DFT results

Calculations on a defect pair of O substituting for F and an interstitial H atom (O_F–H_i) in cubic calcium fluoride (charge state 0) with DFT (r2SCAN) yield a Bader charge of Ca (mean over 3 atoms 2.3 Å from the defect's centre) of 1.68 e, a Bader charge of F (mean over 3 atoms 2.5 Å from the defect's centre) of -0.85 e, a Bader charge of Ca (one atom 2.9 Å from the defect's centre) of 1.70 e, a Bader charge of F (mean over 3 atoms 3.1 Å from the defect's centre) of -0.84 e, a Bader charge of F (mean over 3 atoms 3.4 Å from the defect's centre) of -0.85 e and a Bader charge of Ca (one atom 4.0 Å from the defect's centre) of 1.69 e.

Calculations on one Ca atom on a free-standing 1H-MoS2 sheet with an isolated Mo vacancy (at the site where it adsorbs) with r²SCAN+rVV10 yield a Bader charge of Ca of 1.51 e, a Hirshfeld moment of Ca of 0.00 μB, a net spin moment of 0 μB and a shortest Ca-S distance of 2.56 Å.